DFT results

* CHf3N2(10-10) surface (P-3m1), 11.2 Å thick: PET-OMat-S (machine-learned potential) surface energy 2.52 J/m²
* CaF2HfO2(11-20) surface (R3m), 7.3 Å thick: SevenNet-l3i5 (machine-learned potential) surface energy 0.45 J/m²